Computed values

## SiO2 on Si0.5Ge0.5(001) strained to Si, Si dangling bond (backed by two Si and one Ge, a model of the Pb1 centre) near the interface, 1.0 Å into the Si0.5Ge0.5 from interface 1, total charge 0, reaction: Si• + HF → Si-F + H
r²SCAN results
remark: one path at one site in one model; a route with other bond changes is lower; the released atom ends up bonded, not free; only H's modes are counted; not checked against measurements
zero-point correction to the forward barrier (with hydrogen): -0.201 eV
zero-point correction to the forward barrier (with deuterium): -0.142 eV
zero-point correction to the reverse barrier (with hydrogen): -0.128 eV
zero-point correction to the reverse barrier (with deuterium): -0.090 eV
zero-point correction to the reaction energy (with hydrogen): -0.073 eV
zero-point correction to the reaction energy (with deuterium): -0.052 eV

## SiO$_{2}$ on Si$_{0.75}$Ge$_{0.25}$(001) with the in-plane lattice parameter of the Si$_{0.75}$Ge$_{0.25}$ fixed to that of Si, Si dangling bond (backed by two Si and one Ge, a model of the Pb1 centre) near the interface, 1.0 Å into the Si0.75Ge0.25 from interface 1, total charge 0, reaction: Si• + H2S → Si-SH + H
r²SCAN results
remark: one path at one site in one model; an end point may not be fully relaxed; the end is hardly a minimum; only H's modes are counted; not checked against measurements
zero-point correction to the forward barrier (with hydrogen): -0.201 eV
zero-point correction to the forward barrier (with deuterium): -0.143 eV
zero-point correction to the reverse barrier (with hydrogen): 0.003 eV
zero-point correction to the reverse barrier (with deuterium): 0.002 eV
zero-point correction to the reaction energy (with hydrogen): -0.205 eV
zero-point correction to the reaction energy (with deuterium): -0.145 eV

## O monovacancy near the interface of Al$_{2}$O$_{3}$-capped, As-terminated GaAs(001), 2.2 Å into the amorphous Al2O3 from interface 1, the upper As-terminated (001) face of GaAs against Al2O3, total charge +1, reaction: H in the O vacancy → the vacancy + H on a nearby anion
r²SCAN results
remark: one path at one site in one model; more than one step, with one saddle converged; only H's modes are counted; not checked against measurements
zero-point correction to the forward barrier (with hydrogen): -0.075 eV
zero-point correction to the forward barrier (with deuterium): -0.053 eV
zero-point correction to the reverse barrier (with hydrogen): -0.180 eV
zero-point correction to the reverse barrier (with deuterium): -0.127 eV
zero-point correction to the reaction energy (with hydrogen): 0.105 eV
zero-point correction to the reaction energy (with deuterium): 0.074 eV

## near-interface dangling-bond defect on a Si atom bonded to three C atoms, in SiO$_{2}$ on the polar (0001)/(000-1) surfaces of 4H-SiC, 0.8 Å into the 4H-SiC from interface 1, the Si face, (0001), of 4H-SiC against SiO2, total charge 0, reaction: Si-H → bare Si + H on a nearby anion
r²SCAN results
remark: one path at one site in one model; the end is hardly a minimum; only H's modes are counted, with one too many at the saddle; the same calculation in HSE06 missed its lab check
zero-point correction to the forward barrier (with hydrogen): -0.083 eV
zero-point correction to the forward barrier (with deuterium): -0.059 eV
zero-point correction to the reverse barrier (with hydrogen): -0.111 eV
zero-point correction to the reverse barrier (with deuterium): -0.079 eV
zero-point correction to the reaction energy (with hydrogen): 0.028 eV
zero-point correction to the reaction energy (with deuterium): 0.020 eV

## near-interfacial In DB backed by one O and two P in the Al$_{2}$O$_{3}$/InP(001) heterostructure (In-terminated substrate), 0.5 Å into the InP from interface 1, the upper cation-terminated (001) face of InP against Al2O3, total charge -1, reaction: In-H + H in a bond of the channel → bare In + H2
r²SCAN results
remark: one path at one site in one model; the bonds that change differ from those named; only H's modes are counted, with one too many at the saddle; not checked against measurements
zero-point correction to the forward barrier (with hydrogen): -0.112 eV
zero-point correction to the forward barrier (with deuterium): -0.080 eV
zero-point correction to the reverse barrier (with hydrogen): -0.056 eV
zero-point correction to the reverse barrier (with deuterium): -0.040 eV
zero-point correction to the reaction energy (with hydrogen): -0.056 eV
zero-point correction to the reaction energy (with deuterium): -0.040 eV

## •Ga≡As3 defect near the Al$_{2}$O$_{3}$/In$_{0.5}$Ga$_{0.5}$As(110) interface, 1.2 Å into the In0.5Ga0.5As from interface 1, the upper (110) face of In0.5Ga0.5As against Al2O3, total charge 0, reaction: among the atoms of Ga• + HF, a step that breaks O-H and forms Ga-O, Ga-F, Ga-O and As-H
r²SCAN results
remark: one path at one site in one model; a more direct path may be much lower; the dangling bond's spin starts on another atom; the start was held apart, and is no minimum; the reactants have a lower arrangement; the products have a lower arrangement; only H's modes are counted; not checked against measurements
zero-point correction to the forward barrier (with hydrogen): -0.052 eV
zero-point correction to the forward barrier (with deuterium): -0.037 eV
zero-point correction to the reverse barrier (with hydrogen): 0.055 eV
zero-point correction to the reverse barrier (with deuterium): 0.039 eV
zero-point correction to the reaction energy (with hydrogen): -0.107 eV
zero-point correction to the reaction energy (with deuterium): -0.076 eV

## Si dangling bond back-bonded to two Si and one O near the HfSiO$_{4}$/Si(001) interface, 0.7 Å into the Si from interface 1, the upper (001) face of Si against HfSiO4, total charge 0, reaction: Si-H → bare Si + H in a nearby bond
r²SCAN results
remark: one path at one site in one model; only H's modes are counted; the same calculation in HSE06 missed its lab check
zero-point correction to the forward barrier (with hydrogen): -0.063 eV
zero-point correction to the forward barrier (with deuterium): -0.045 eV
zero-point correction to the reverse barrier (with hydrogen): -0.055 eV
zero-point correction to the reverse barrier (with deuterium): -0.039 eV
zero-point correction to the reaction energy (with hydrogen): -0.008 eV
zero-point correction to the reaction energy (with deuterium): -0.006 eV

## an N dangling bond (backed by three Ga) near the interface of Al2SiO5 on GaN(0001), 1.0 Å into the GaN from interface 2, the N face, (000-1), of GaN against Al2SiO5, total charge 0, reaction: N-H → bare N + H on a nearby anion
r²SCAN results
remark: one path at one site in one model; the products have a lower arrangement; only H's modes are counted; not checked against measurements
zero-point correction to the forward barrier (with hydrogen): -0.034 eV
zero-point correction to the forward barrier (with deuterium): -0.024 eV
zero-point correction to the reverse barrier (with hydrogen): -0.030 eV
zero-point correction to the reverse barrier (with deuterium): -0.021 eV
zero-point correction to the reaction energy (with hydrogen): -0.003 eV
zero-point correction to the reaction energy (with deuterium): -0.002 eV

## regular La-O bond near the a-La$_{2}$O$_{3}$/a-SiO$_{2}$ interface, 0.1 Å into the amorphous SiO2 from interface 1, total charge 0, reaction: La-O + H2O → La-OH + H-O
r²SCAN results
remark: one path at one site in one model; the bonds that change differ from those named; an end point may not be fully relaxed; only H's modes are counted, with one too many at the saddle; not checked against measurements
zero-point correction to the forward barrier (with hydrogen): -0.015 eV
zero-point correction to the forward barrier (with deuterium): -0.011 eV
zero-point correction to the reverse barrier (with hydrogen): -0.008 eV
zero-point correction to the reverse barrier (with deuterium): -0.006 eV
zero-point correction to the reaction energy (with hydrogen): -0.007 eV
zero-point correction to the reaction energy (with deuterium): -0.005 eV

## Ge dangling bond back-bonded to two Ge and one O near the HfO$_{2}$/Ge(001) interface, 0.4 Å into the Ge from interface 2, the lower (001) face of Ge against HfO2, total charge 0, reaction: Ge• + H2O → Ge-OH + H
r²SCAN results
remark: one path at one site in one model; the start was held apart, and is no minimum; the released atom ends up bonded, not free; may include a change elsewhere in the stack; more than one step, with one saddle converged; the path dips below its start; only H's modes are counted; not checked against measurements
zero-point correction to the forward barrier (with hydrogen): -0.191 eV
zero-point correction to the forward barrier (with deuterium): -0.135 eV
zero-point correction to the reverse barrier (with hydrogen): -0.079 eV
zero-point correction to the reverse barrier (with deuterium): -0.056 eV
zero-point correction to the reaction energy (with hydrogen): -0.112 eV
zero-point correction to the reaction energy (with deuterium): -0.079 eV

## regular Si-Ge bond near the interface of SiO2 on Ge(001), 0.2 Å into the amorphous SiO2 from interface 2, total charge +1, reaction: Si-H-Ge → Si-Ge + H on a nearby anion
r²SCAN results
remark: one path at one site in one model; an end point may not be fully relaxed; more than one step, with one saddle converged; the path dips below its end; the products have a lower arrangement; only H's modes are counted; not checked against measurements
zero-point correction to the forward barrier (with hydrogen): -0.067 eV
zero-point correction to the forward barrier (with deuterium): -0.048 eV
zero-point correction to the reverse barrier (with hydrogen): -0.124 eV
zero-point correction to the reverse barrier (with deuterium): -0.088 eV
zero-point correction to the reaction energy (with hydrogen): 0.056 eV
zero-point correction to the reaction energy (with deuterium): 0.040 eV

## nitrogen vacancy near the SiO$_{2}$/GaN(1-100) interface, 6.2 Å into the GaN from interface 1, total charge +1, reaction: the N vacancy + H2 → 2 H on its cations
r²SCAN results
remark: one path at one site in one model; the start is hardly a minimum; only H's modes are counted, with one too many at the saddle; not checked against measurements
zero-point correction to the forward barrier (with hydrogen): -0.029 eV
zero-point correction to the forward barrier (with deuterium): -0.020 eV
zero-point correction to the reverse barrier (with hydrogen): 0.033 eV
zero-point correction to the reverse barrier (with deuterium): 0.024 eV
zero-point correction to the reaction energy (with hydrogen): -0.062 eV
zero-point correction to the reaction energy (with deuterium): -0.044 eV

## O monovacancy near the interface of HfO$_{2}$-capped, In-terminated InP(001), 0.3 Å into the amorphous HfO2 from interface 1, the upper cation-terminated (001) face of InP against HfO2, total charge 0, reaction: the O vacancy + H2 → 2 H on its cations
r²SCAN results
remark: one path at one site in one model; HSE06 and r2SCAN have different tops; only H's modes are counted; not checked against measurements
zero-point correction to the forward barrier (with hydrogen): -0.086 eV
zero-point correction to the forward barrier (with deuterium): -0.061 eV
zero-point correction to the reverse barrier (with hydrogen): -0.073 eV
zero-point correction to the reverse barrier (with deuterium): -0.051 eV
zero-point correction to the reaction energy (with hydrogen): -0.013 eV
zero-point correction to the reaction energy (with deuterium): -0.009 eV

## Ge DB backed by three Ge atoms near the Ge(001)/GeO$_{2}$ interface, 1.5 Å into the Ge from interface 2, total charge 0, reaction: Ge-H + H2O → Ge-OH + H2
r²SCAN results
remark: one path at one site in one model; the products have a lower arrangement; only H's modes are counted; not checked against measurements
zero-point correction to the forward barrier (with hydrogen): -0.175 eV
zero-point correction to the forward barrier (with deuterium): -0.124 eV
zero-point correction to the reverse barrier (with hydrogen): -0.028 eV
zero-point correction to the reverse barrier (with deuterium): -0.020 eV
zero-point correction to the reaction energy (with hydrogen): -0.146 eV
zero-point correction to the reaction energy (with deuterium): -0.104 eV

## an O vacancy near the interface of amorphous Al2O3 on β-Ga2O3(-201), 6.0 Å into the β-Ga2O3 from interface 1, total charge +2, reaction: H in the O vacancy + H on a nearby anion → the vacancy + H2
r²SCAN results
remark: one path at one site in one model; only H's modes are counted; not checked against measurements
zero-point correction to the forward barrier (with hydrogen): -0.120 eV
zero-point correction to the forward barrier (with deuterium): -0.085 eV
zero-point correction to the reverse barrier (with hydrogen): -0.025 eV
zero-point correction to the reverse barrier (with deuterium): -0.018 eV
zero-point correction to the reaction energy (with hydrogen): -0.095 eV
zero-point correction to the reaction energy (with deuterium): -0.067 eV

## reaction Co(tmeda)Cl2* → Co(CH3N(CH2)CH2CH2N(CH3)CH3)Cl2* + H* on Si-terminated CoSi2(111), tmeda: tetramethylethylenediamine
rev-vdW-DF2 results
remark: the barrier may be far too high, as the path may not begin at the reactant's lowest pose
zero-point correction to the forward barrier: -0.22 eV

## near-interface O dangling bond bonded to three Hf for a-HfO$_{2}$ on 1L-MoS$_{2}$, 1.4 Å into the amorphous HfO2 from interface 2, total charge 0, reaction: O-H + H′2 → O-H′ + HH′
r²SCAN+rVV10 results
remark: one path at one site in one model; more than one step, with one saddle converged; only H's modes are counted; not checked against measurements
zero-point correction to the forward barrier (with hydrogen): -0.043 eV
zero-point correction to the forward barrier (with deuterium): -0.030 eV
zero-point correction to the reverse barrier (with hydrogen): -0.043 eV
zero-point correction to the reverse barrier (with deuterium): -0.030 eV
zero-point correction to the reaction energy (with hydrogen): 0.000 eV
zero-point correction to the reaction energy (with deuterium): 0.000 eV

## reaction Ni(CH2CHCH2)(Cp)* → Ni(CH2CHCH2)* + (Cp)* on Ni/Si-terminated NiSi(111) precovered with 2.6 Si per nm², periodic surface cell of 1.16 square nanometres
rev-vdW-DF2 results
remark: DFT didn't follow the whole path
zero-point correction to the forward barrier: -0.02 eV

## O vacancy in the interfacial region between an amorphous Al$_{2}$O$_{3}$ film and the SnO(001) substrate, 2.7 Å into the amorphous Al2O3 from interface 1, total charge +1, reaction: H in the O vacancy → the vacancy + H on a nearby anion
r²SCAN+rVV10 results
remark: one path at one site in one model; the end is hardly a minimum; the products have a lower arrangement; only H's modes are counted; not checked against measurements
zero-point correction to the forward barrier (with hydrogen): -0.055 eV
zero-point correction to the forward barrier (with deuterium): -0.039 eV
zero-point correction to the reverse barrier (with hydrogen): -0.112 eV
zero-point correction to the reverse barrier (with deuterium): -0.079 eV
zero-point correction to the reaction energy (with hydrogen): 0.056 eV
zero-point correction to the reaction energy (with deuterium): 0.040 eV

## O vacancy close to the Si(001)/HfO$_{2}$ interface, 1.1 Å into the amorphous HfO2 from interface 1, the upper (001) face of Si against HfO2, total charge +2, reaction: H in the O vacancy + H on a nearby anion → the vacancy + H2
r²SCAN results
remark: one path at one site in one model; the H2 is bound to the site; the end is hardly a minimum; only H's modes are counted, with one too many at the saddle; not checked against measurements
zero-point correction to the forward barrier (with hydrogen): -0.106 eV
zero-point correction to the forward barrier (with deuterium): -0.075 eV
zero-point correction to the reverse barrier (with hydrogen): -0.003 eV
zero-point correction to the reverse barrier (with deuterium): -0.002 eV
zero-point correction to the reaction energy (with hydrogen): -0.103 eV
zero-point correction to the reaction energy (with deuterium): -0.073 eV